Relaxed structures from a DFT study of interstitial W in Ga3AlAs4 (P-43m)

They can include metastable forms and reference structures, such as a clean host or a free molecule. Learned potentials proposed many of the starting structures, and made any amorphous part.

A periodic cell (Al6As24Ga18W, charge +2, net moment 2 μB), relaxed in HSE06:
49
Lattice="-5.6712 -5.6712 5.6712 -5.6712 5.6712 5.6712 -5.6712 0 -11.3425" pbc="T T T"
As -7.073 -1.391 -9.914
As -7.088 1.428 -7.077
Ga -8.647 -2.7 -5.829
Ga -8.553 2.836 -5.699
Al -5.699 0.018 -5.639
As -9.896 -4.209 -4.25
As -7.104 -1.466 -4.233
As -12.771 -1.402 -4.239
As -9.939 1.424 -4.247
As -4.264 1.422 -4.244
Ga -11.356 -2.808 -2.82
Ga -8.512 0.016 -2.839
Ga -2.798 0.049 -2.841
Ga -11.354 2.846 -2.838
Ga -5.648 2.836 -2.788
Ga -5.523 -2.698 -2.683
As -9.89 -1.427 -1.451
As -7.073 -4.203 -1.431
As -12.791 1.433 -1.382
As -7.107 1.426 -1.409
As -4.169 -1.303 -1.318
As -9.994 4.222 -1.348
Al -11.319 -0.091 -0.054
Ga -8.529 -2.813 0.015
Al -16.985 0.001 0.003
Al -5.705 0.041 0.04
Ga -8.507 2.847 0.014
As -12.747 -1.454 1.404
As -7.125 -1.391 1.422
As -9.985 1.437 1.429
As -4.265 1.446 1.423
As -7.098 4.272 1.418
W -12.815 1.44 1.462
Ga -5.713 -2.834 2.816
Ga -2.82 0.048 2.809
Ga -5.694 2.842 2.835
Ga -14.235 -0.158 2.924
Ga -8.553 -0.012 2.863
As -4.349 -1.303 4.171
As -7.124 1.433 4.242
As -7.066 -4.237 4.285
As -9.931 -1.419 4.284
As -4.279 4.253 4.252
Ga -8.504 -2.83 5.687
Al -11.339 -0.002 5.667
Al -5.725 0.043 5.694
Ga -8.485 2.831 5.708
As -9.941 1.429 7.096
Ga -8.55 -0.017 8.517

A periodic cell (Al6As24Ga18W, charge +1, net moment 1 μB), relaxed in HSE06:
49
Lattice="-5.6712 -5.6712 5.6712 -5.6712 5.6712 5.6712 -5.6712 0 -11.3425" pbc="T T T"
Ga -8.499 0.036 -8.512
As -7.087 1.448 -7.089
Ga -8.578 -2.686 -5.747
Al -5.682 0.053 -5.655
Ga -8.539 2.848 -5.678
Al -11.321 5.661 -5.657
As -9.906 -4.248 -4.238
As -7.107 -1.341 -4.241
As -9.958 1.444 -4.239
Ga -11.341 -2.809 -2.842
Ga -5.592 -2.691 -2.778
Ga -2.819 0.038 -2.839
Ga -8.532 0.05 -2.821
Ga -11.382 2.847 -2.819
As -9.895 -1.426 -1.45
As -4.208 -1.349 -1.357
As -12.782 1.406 -1.383
As -7.106 1.443 -1.397
As -9.995 4.222 -1.344
Ga -8.498 -2.815 -0.011
Al -11.308 -0.072 -0.043
Al -5.7 0.029 0.024
Ga -8.512 2.853 0.032
As -9.916 -4.225 1.418
As -12.754 -1.418 1.412
As -7.102 -1.405 1.425
As -1.427 -1.401 1.425
As -9.955 1.402 1.413
As -4.266 1.434 1.424
As -7.092 4.275 1.426
W -12.804 1.455 1.459
Ga -5.7 -2.846 2.826
Ga -5.695 2.835 2.838
Ga -11.333 -2.824 2.864
Ga -14.258 -0.138 2.924
Ga -8.54 -0.019 2.853
As -4.322 -1.346 4.208
As -12.755 1.424 4.234
As -7.117 1.422 4.249
As -7.073 -4.251 4.284
As -9.928 -1.424 4.276
As -4.28 4.245 4.257
Ga -8.504 -2.835 5.687
Al -11.344 -0.008 5.658
Al -5.708 0.033 5.695
Ga -8.503 2.824 5.698
As -7.102 -1.402 7.099
As -9.942 1.416 7.094
Ga -8.543 -0.018 8.526

A periodic cell (Al6As24Ga18W), relaxed in HSE06:
49
Lattice="-5.6712 -5.6712 5.6712 -5.6712 5.6712 5.6712 -5.6712 0 -11.3425" pbc="T T T"
Ga -8.484 0.012 -8.516
As -7.084 1.429 -7.087
Ga -8.585 -2.776 -5.74
Al -11.353 0.007 -5.651
Al -5.669 0.014 -5.673
Ga -8.514 2.846 -5.672
As -9.965 -4.268 -4.255
As -7.078 -1.382 -4.266
As -9.928 1.422 -4.253
Ga -2.821 0.014 -2.865
Ga -11.342 -2.831 -2.84
Ga -5.6 -2.768 -2.767
Ga -8.5 0.001 -2.847
Ga -11.348 2.828 -2.834
As -9.891 -1.443 -1.457
As -4.205 -1.382 -1.385
As -12.746 1.39 -1.418
As -7.088 1.422 -1.422
As -9.949 4.225 -1.389
Al -11.286 -0.044 -0.065
Ga -8.505 -2.836 -0.011
Al -5.689 0.004 0.002
Ga -8.5 2.831 0.003
As -9.924 -4.244 1.411
As -12.728 -1.406 1.385
As -7.097 -1.415 1.418
W -12.784 1.447 1.442
As -9.925 1.387 1.385
As -4.256 1.408 1.412
As -7.076 4.247 1.411
Ga -5.689 -2.85 2.815
Ga -11.338 -2.824 2.838
Ga -8.529 -0.011 2.841
Ga -5.678 2.819 2.833
Ga -14.238 -0.06 2.903
As -4.291 -1.381 4.214
As -4.26 4.237 4.247
As -7.083 -4.264 4.252
As -9.921 -1.431 4.259
As -12.741 1.414 4.29
As -7.093 1.402 4.253
Ga -8.499 -2.847 5.671
Al -11.326 -0.016 5.661
Ga -8.49 2.813 5.689
Al -5.657 5.655 5.656
As -7.097 -1.419 7.091
As -9.927 1.406 7.09
As -7.08 4.252 7.082
Ga -8.522 -0.013 8.52

A periodic cell (Al6As24Ga18W, charge +4, net moment 2 μB), relaxed in HSE06:
49
Lattice="-5.6712 -5.6712 5.6712 -5.6712 5.6712 5.6712 -5.6712 0 -11.3425" pbc="T T T"
As -7.073 -1.413 -9.882
Ga -8.487 0.032 -8.515
As -7.075 1.417 -7.067
Ga -8.587 -2.639 -5.833
Ga -8.534 2.846 -5.699
Al -11.314 5.623 -5.658
Al -5.672 0.054 -5.622
As -9.835 -4.251 -4.226
As -12.747 -1.403 -4.23
As -7.106 -1.431 -4.218
As -9.914 1.427 -4.244
Ga -11.362 -2.813 -2.817
Ga -2.777 0.026 -2.812
Ga -8.52 0.051 -2.804
Ga -11.35 2.817 -2.838
Ga -5.484 -2.664 -2.736
As -9.847 -1.476 -1.467
As -7.075 1.428 -1.412
As -4.154 -1.329 -1.295
As -12.787 1.402 -1.338
As -10.04 4.162 -1.282
Al -11.244 -0.114 -0.08
Ga -8.498 -2.822 0.041
Al -5.687 0.031 0.046
Ga -8.468 2.829 0.028
As -9.899 -4.255 1.45
As -12.75 -1.391 1.433
As -7.095 -1.408 1.429
As -9.983 1.397 1.436
As -4.251 1.426 1.435
As -7.088 4.259 1.432
W -12.852 1.435 1.509
Ga -5.708 -2.875 2.827
Ga -5.679 2.821 2.834
Ga -11.284 -2.822 2.889
Ga -8.516 -0.054 2.894
Ga -14.269 -0.232 3.019
As -4.365 -1.323 4.173
As -12.731 1.415 4.207
As -7.105 1.422 4.238
As -7.05 -4.252 4.321
As -9.901 -1.443 4.306
As -4.276 4.23 4.262
Ga -8.481 -2.851 5.718
Al -11.296 -0.041 5.697
Al -5.709 0.045 5.704
Ga -8.461 2.803 5.715
As -9.918 1.421 7.11
Ga -8.558 -0.057 8.523

A periodic cell (Al6As24Ga18W, charge +6), relaxed in HSE06 with forces of up to 0.11 eV/Å left:
49
Lattice="-5.6712 -5.6712 5.6712 -5.6712 5.6712 5.6712 -5.6712 0 -11.3425" pbc="T T T"
As -7.063 1.354 -7.121
Ga -8.508 -2.605 -5.671
Ga -8.504 2.639 -5.675
Al -5.671 0.016 -5.631
As -9.9 -4.274 -4.26
As -7.038 -1.412 -4.212
As -9.944 1.353 -4.226
Ga -11.151 3.055 -3.041
Ga -8.449 0.012 -2.833
Ga -2.859 -0.028 -2.82
Ga -11.52 -2.621 -2.643
Ga -5.428 2.629 -2.626
As -7.027 -4.218 -1.39
As -15.575 -1.404 -1.396
As -9.825 -1.437 -1.428
As -4.271 -1.408 -1.422
As -12.781 1.408 -1.412
As -7.1 1.419 -1.401
As -9.945 4.231 -1.342
Ga -8.451 -2.842 0.044
W -14.173 0.019 -0.005
Al -11.137 0.001 0.003
Al -5.671 -0.017 -0.004
Al -0.203 0 -0.008
Ga -8.478 2.814 0.023
As -9.884 -4.267 1.383
As -12.784 -1.4 1.398
As -7.065 -1.408 1.418
As -1.512 -1.441 1.427
As -4.234 1.414 1.392
As -7.111 4.297 1.405
As -9.892 1.436 1.456
Ga -5.9 2.629 2.618
Ga -5.702 -2.838 2.819
Ga -8.475 -0.026 2.817
Ga -2.888 0.012 2.83
Ga -11.306 2.833 2.845
Ga -14.152 0 3.062
As -7.114 -4.235 4.21
As -4.302 -1.41 4.209
As -9.895 -1.373 4.264
As -7.119 1.409 4.285
Ga -8.528 -2.857 5.641
Al -5.67 0.017 5.629
Ga -8.557 2.829 5.621
Al -11.34 -0.029 5.669
As -7.068 -1.438 7.011
As -9.98 1.452 7.056
Ga -8.53 -0.001 8.28

A periodic cell (Al6As24Ga18W, charge +5, net moment 1 μB), relaxed in HSE06 with forces of up to 0.16 eV/Å left:
49
Lattice="-5.6712 -5.6712 5.6712 -5.6712 5.6712 5.6712 -5.6712 0 -11.3425" pbc="T T T"
As -7.066 1.363 -7.11
As -9.928 4.261 -7.076
Ga -8.503 -2.644 -5.691
Ga -8.496 2.672 -5.663
Al -5.671 0.007 -5.636
As -9.925 -4.263 -4.251
As -7.049 -1.42 -4.223
As -9.941 1.361 -4.236
Ga -11.177 3.008 -2.996
Ga -8.454 0.009 -2.838
Ga -2.854 -0.028 -2.822
Ga -11.487 -2.659 -2.674
Ga -5.465 2.675 -2.678
As -7.039 -4.223 -1.397
As -9.836 -1.432 -1.429
As -4.27 -1.408 -1.421
As -12.745 1.421 -1.424
As -7.092 1.423 -1.414
As -9.933 4.239 -1.355
Ga -8.462 -2.843 0.034
W -14.187 0.014 -0.008
Al -11.172 0.007 -0.007
Al -5.674 -0.013 -0.005
Al -0.185 0.008 0.008
Ga -8.48 2.812 0.017
As -9.887 -4.274 1.385
As -12.744 -1.411 1.409
As -7.072 -1.411 1.416
As -1.499 -1.445 1.436
As -9.896 1.43 1.445
As -4.239 1.412 1.399
As -7.106 4.288 1.405
Ga -5.863 2.664 2.661
Ga -5.703 -2.839 2.822
Ga -8.484 -0.023 2.815
Ga -2.881 0.009 2.836
Ga -11.307 2.829 2.842
Ga -14.14 -0.01 3.021
As -7.116 -4.239 4.22
As -4.301 -1.41 4.217
As -9.9 -1.377 4.265
As -7.118 1.407 4.282
Ga -8.529 -2.854 5.647
Al -5.676 0.011 5.638
Ga -8.549 2.831 5.631
Al -11.343 -0.02 5.669
As -7.08 -1.433 7.03
As -9.973 1.448 7.06
Ga -8.516 0.025 8.319

A periodic cell (Al6As24Ga18W, charge +3, net moment 3 μB), relaxed in DD-RSH-CAM with forces of up to 0.10 eV/Å left:
49
Lattice="-5.6712 -5.6712 5.6712 -5.6712 5.6712 5.6712 -5.6712 0 -11.3425" pbc="T T T"
As -7.073 -1.393 -9.895
As -7.099 1.43 -7.054
Ga -8.674 -2.68 -5.823
Ga -8.546 2.871 -5.686
Al -11.329 5.653 -5.675
Al -5.697 0.034 -5.635
As -9.933 1.431 -4.252
As -9.889 -4.246 -4.241
As -7.104 -1.456 -4.24
As -12.761 -1.396 -4.236
As -4.271 1.428 -4.242
Ga -11.378 -2.83 -2.824
Ga -8.516 0.035 -2.837
Ga -2.798 0.051 -2.838
Ga -11.363 2.826 -2.833
Ga -5.505 -2.675 -2.686
As -9.855 -1.48 -1.488
As -12.798 1.41 -1.354
As -7.094 1.435 -1.424
As -4.158 -1.298 -1.301
As -10.034 4.181 -1.304
Al -11.235 -0.104 -0.124
Ga -8.512 -2.838 0.02
Al -5.701 0.05 0.034
Ga -8.495 2.832 0.019
As -7.116 -1.392 1.404
As -12.753 -1.348 1.415
W -12.79 1.449 1.45
As -9.991 1.405 1.428
As -4.267 1.444 1.422
As -7.103 4.274 1.413
Ga -5.723 -2.843 2.812
Ga -2.829 0.05 2.818
Ga -5.699 2.836 2.829
Ga -11.319 -2.802 2.869
Ga -8.537 -0.034 2.877
Ga -14.318 -0.148 2.988
As -4.374 -1.297 4.165
As -12.74 1.428 4.215
As -7.123 1.432 4.241
As -7.066 -4.241 4.296
As -9.926 -1.423 4.293
As -4.293 4.246 4.254
Ga -8.499 -2.833 5.696
Al -11.321 -0.015 5.677
Al -5.727 0.052 5.695
Ga -8.477 2.825 5.717
As -9.941 1.429 7.097
Ga -8.568 -0.033 8.517

A periodic cell (Al6As24Ga18W, charge +2, net moment 2 μB), relaxed in DD-RSH-CAM:
49
Lattice="-5.6712 -5.6712 5.6712 -5.6712 5.6712 5.6712 -5.6712 0 -11.3425" pbc="T T T"
As -7.068 -1.387 -9.915
As -7.084 1.426 -7.072
Ga -8.653 -2.694 -5.835
Ga -8.552 2.838 -5.696
Al -5.704 0.015 -5.634
As -9.886 -4.214 -4.251
As -7.102 -1.475 -4.236
As -12.767 -1.399 -4.239
As -9.941 1.421 -4.248
As -4.269 1.42 -4.247
Ga -11.353 -2.814 -2.824
Ga -8.507 0.014 -2.844
Ga -2.796 0.053 -2.841
Ga -11.356 2.842 -2.835
Ga -5.651 2.838 -2.789
Ga -5.517 -2.692 -2.678
As -9.887 -1.43 -1.455
As -7.07 -4.209 -1.439
As -12.79 1.429 -1.374
As -7.106 1.424 -1.407
As -4.166 -1.293 -1.308
As -10.004 4.219 -1.338
Al -11.314 -0.095 -0.06
Ga -8.526 -2.82 0.012
Al -16.98 0.003 0.007
Al -5.707 0.043 0.042
Ga -8.508 2.844 0.017
As -12.746 -1.445 1.402
As -7.126 -1.388 1.417
As -9.993 1.434 1.426
As -4.268 1.446 1.421
As -7.096 4.275 1.414
W -12.808 1.435 1.456
Ga -5.715 -2.834 2.813
Ga -2.819 0.05 2.808
Ga -5.695 2.844 2.836
Ga -14.24 -0.164 2.93
Ga -8.556 -0.011 2.861
As -4.359 -1.293 4.168
As -7.123 1.431 4.242
As -7.061 -4.239 4.291
As -9.935 -1.416 4.286
As -4.28 4.255 4.255
Ga -8.503 -2.828 5.687
Al -11.342 0 5.663
Al -5.727 0.046 5.695
Ga -8.483 2.832 5.711
As -9.945 1.426 7.092
Ga -8.549 -0.016 8.518

A periodic cell (Al6As24Ga18W, charge +1, net moment 1 μB), relaxed in DD-RSH-CAM:
49
Lattice="-5.6712 -5.6712 5.6712 -5.6712 5.6712 5.6712 -5.6712 0 -11.3425" pbc="T T T"
Ga -8.498 0.038 -8.513
As -7.083 1.447 -7.085
Ga -8.584 -2.682 -5.753
Al -5.686 0.052 -5.65
Ga -8.538 2.849 -5.675
As -9.896 -4.252 -4.241
As -7.105 -1.351 -4.243
As -9.96 1.442 -4.241
Ga -11.338 -2.813 -2.846
Ga -5.585 -2.685 -2.772
Ga -8.528 0.048 -2.824
Ga -2.817 0.041 -2.838
Ga -11.386 2.844 -2.816
As -9.893 -1.428 -1.452
As -12.784 1.404 -1.375
As -7.104 1.442 -1.394
As -4.205 -1.34 -1.348
As -10.005 4.219 -1.334
Ga -8.494 -2.82 -0.014
Al -11.304 -0.076 -0.048
Al -16.988 -0.009 0.018
Al -5.701 0.032 0.026
Ga -8.514 2.851 0.036
As -9.919 -4.226 1.415
As -12.752 -1.411 1.411
As -7.102 -1.402 1.421
As -1.422 -1.397 1.424
As -9.964 1.401 1.413
As -4.268 1.433 1.422
As -7.09 4.279 1.422
W -12.798 1.45 1.453
Ga -5.703 -2.846 2.825
Ga -5.696 2.837 2.838
Ga -11.335 -2.823 2.862
Ga -14.262 -0.145 2.93
Ga -8.542 -0.018 2.851
As -4.332 -1.338 4.205
As -12.751 1.421 4.224
As -7.068 -4.254 4.29
As -9.931 -1.422 4.279
As -7.117 1.42 4.25
As -4.282 4.248 4.26
Ga -8.503 -2.834 5.687
Al -11.346 -0.005 5.655
Al -5.711 0.036 5.695
Ga -8.501 2.824 5.701
As -7.099 -1.398 7.099
As -9.946 1.412 7.09
Ga -8.543 -0.017 8.527

A periodic cell (Al6As24Ga18W), relaxed in DD-RSH-CAM:
49
Lattice="-5.6712 -5.6712 5.6712 -5.6712 5.6712 5.6712 -5.6712 0 -11.3425" pbc="T T T"
Ga -8.482 0.014 -8.517
As -7.081 1.428 -7.082
Ga -8.59 -2.772 -5.745
Al -5.673 0.012 -5.669
Ga -8.513 2.848 -5.669
Al -11.355 0.009 -5.65
As -9.955 -4.271 -4.258
As -7.076 -1.394 -4.269
As -9.93 1.42 -4.253
As -12.747 4.256 -4.262
Ga -8.496 -0.002 -2.851
Ga -2.82 0.016 -2.866
Ga -11.339 -2.835 -2.844
Ga -5.594 -2.764 -2.763
Ga -11.352 2.826 -2.832
As -9.89 -1.445 -1.459
As -4.201 -1.373 -1.377
As -12.747 1.39 -1.409
As -7.087 1.42 -1.419
As -9.958 4.222 -1.379
Al -11.282 -0.047 -0.069
Ga -8.501 -2.841 -0.014
Al -16.996 -0.015 -0.013
Al -5.69 0.006 0.003
Ga -8.501 2.829 0.006
As -9.929 -4.245 1.407
As -12.727 -1.397 1.385
As -7.098 -1.412 1.414
W -12.779 1.44 1.436
As -9.933 1.387 1.385
As -4.258 1.407 1.41
As -7.074 4.251 1.408
Ga -11.341 -2.822 2.837
Ga -5.691 -2.85 2.813
Ga -8.532 -0.01 2.84
Ga -5.679 2.82 2.833
Ga -14.242 -0.066 2.908
As -4.3 -1.372 4.211
As -4.262 4.239 4.249
As -7.078 -4.267 4.256
As -9.924 -1.429 4.262
As -12.736 1.41 4.279
As -7.092 1.4 4.255
Ga -8.498 -2.847 5.671
Al -11.328 -0.015 5.658
Ga -8.489 2.813 5.691
As -7.094 -1.416 7.091
As -9.931 1.402 7.087
Ga -8.522 -0.012 8.522

A periodic cell (Al6As24Ga18W, charge +4, net moment 2 μB), relaxed in DD-RSH-CAM:
49
Lattice="-5.6712 -5.6712 5.6712 -5.6712 5.6712 5.6712 -5.6712 0 -11.3425" pbc="T T T"
As -7.067 -1.409 -9.883
Ga -8.485 0.034 -8.514
As -7.072 1.415 -7.062
Ga -8.596 -2.635 -5.841
Ga -8.532 2.85 -5.696
Al -11.308 5.625 -5.654
Al -5.677 0.051 -5.616
As -9.83 -4.254 -4.231
As -12.744 -1.399 -4.23
As -7.105 -1.44 -4.22
As -9.915 1.425 -4.246
As -4.231 1.413 -4.223
Ga -11.358 -2.82 -2.822
Ga -8.516 0.048 -2.809
Ga -2.775 0.028 -2.81
Ga -11.354 2.812 -2.834
Ga -5.477 -2.658 -2.727
As -9.844 -1.481 -1.471
As -7.073 1.425 -1.41
As -4.15 -1.319 -1.283
As -12.789 1.397 -1.332
As -10.052 4.158 -1.271
Al -11.238 -0.118 -0.088
Ga -8.493 -2.831 0.036
Al -5.689 0.033 0.048
Ga -8.47 2.824 0.032
As -12.746 -1.383 1.43
As -7.096 -1.406 1.424
As -9.991 1.393 1.436
As -4.255 1.426 1.433
As -7.087 4.265 1.427
W -12.845 1.431 1.502
Ga -5.71 -2.876 2.824
Ga -5.681 2.825 2.833
Ga -11.288 -2.819 2.887
Ga -8.518 -0.053 2.892
Ga -14.275 -0.236 3.025
As -4.378 -1.312 4.169
As -12.724 1.411 4.2
As -7.104 1.42 4.239
As -7.044 -4.254 4.328
As -9.905 -1.44 4.308
As -4.277 4.232 4.264
Ga -8.479 -2.848 5.719
Al -11.3 -0.037 5.693
Al -5.712 0.049 5.706
Ga -8.458 2.804 5.717
As -9.921 1.419 7.105
Ga -8.559 -0.054 8.524

A periodic cell (Al6As24Ga18W, charge +6), relaxed in DD-RSH-CAM with forces of up to 0.12 eV/Å left:
49
Lattice="-5.6712 -5.6712 5.6712 -5.6712 5.6712 5.6712 -5.6712 0 -11.3425" pbc="T T T"
As -7.056 1.349 -7.122
Ga -8.508 -2.609 -5.671
Ga -8.503 2.633 -5.676
Al -5.672 0.016 -5.63
As -9.904 -4.277 -4.259
As -7.035 -1.412 -4.214
As -9.951 1.349 -4.224
Ga -11.16 3.048 -3.034
Ga -8.448 0.012 -2.834
Ga -2.862 -0.024 -2.82
Ga -11.511 -2.628 -2.65
Ga -5.438 2.637 -2.634
As -15.58 -1.405 -1.394
As -9.825 -1.436 -1.426
As -4.276 -1.403 -1.419
As -12.776 1.405 -1.412
As -7.101 1.419 -1.399
As -9.953 4.229 -1.336
Ga -8.448 -2.841 0.043
W -14.173 0.017 -0.005
Al -11.139 -0.001 0.002
Al -5.671 -0.012 -0.005
Al -0.202 -0.001 -0.006
Ga -8.477 2.817 0.026
As -9.89 -4.264 1.377
As -12.78 -1.402 1.397
As -7.062 -1.403 1.415
As -1.513 -1.44 1.426
As -4.234 1.414 1.389
As -7.106 4.304 1.408
As -9.895 1.434 1.453
Ga -5.89 2.636 2.625
Ga -5.703 -2.837 2.818
Ga -8.471 -0.022 2.818
Ga -2.889 0.011 2.832
Ga -11.305 2.833 2.846
Ga -14.154 -0.005 3.063
As -7.11 -4.237 4.213
As -4.306 -1.41 4.212
As -9.901 -1.366 4.261
As -12.695 1.449 4.282
As -7.113 1.413 4.29
Ga -8.53 -2.854 5.637
Al -5.668 0.017 5.628
Ga -8.56 2.83 5.622
Al -11.341 -0.028 5.669
As -7.061 -1.44 7.004
As -9.983 1.448 7.056
Ga -8.527 -0.006 8.279

A periodic cell (Al6As24Ga18W, charge +5, net moment 1 μB), relaxed in DD-RSH-CAM with forces of up to 0.13 eV/Å left:
49
Lattice="-5.6712 -5.6712 5.6712 -5.6712 5.6712 5.6712 -5.6712 0 -11.3425" pbc="T T T"
As -7.059 1.359 -7.112
As -9.934 4.26 -7.074
Ga -8.503 -2.645 -5.689
Ga -8.496 2.667 -5.665
Al -5.671 0.008 -5.635
As -9.929 -4.265 -4.249
As -7.043 -1.42 -4.225
As -9.948 1.358 -4.235
Ga -11.186 3.007 -2.994
Ga -8.453 0.009 -2.841
Ga -2.857 -0.025 -2.822
Ga -11.478 -2.661 -2.677
Ga -5.475 2.679 -2.682
As -9.835 -1.428 -1.426
As -4.273 -1.405 -1.417
As -12.741 1.417 -1.424
As -7.093 1.42 -1.409
As -9.941 4.238 -1.349
Ga -8.46 -2.843 0.032
W -14.186 0.014 -0.008
Al -11.172 0.008 -0.007
Al -5.674 -0.012 -0.005
Al -0.182 0.009 0.009
Ga -8.477 2.815 0.02
As -9.893 -4.271 1.38
As -12.741 -1.41 1.406
As -7.069 -1.407 1.413
As -1.5 -1.44 1.432
As -9.896 1.428 1.443
As -4.238 1.409 1.394
As -7.1 4.294 1.408
Ga -5.853 2.668 2.664
Ga -5.704 -2.84 2.821
Ga -8.48 -0.02 2.817
Ga -2.882 0.008 2.838
Ga -11.305 2.828 2.843
Ga -14.143 -0.013 3.024
As -7.113 -4.242 4.222
As -4.306 -1.41 4.22
As -9.906 -1.372 4.262
As -12.706 1.443 4.276
As -7.112 1.41 4.287
Ga -8.531 -2.852 5.643
Al -5.676 0.011 5.638
Ga -8.552 2.831 5.632
Al -11.343 -0.021 5.669
As -7.073 -1.436 7.023
As -9.977 1.443 7.059
Ga -8.515 0.019 8.317
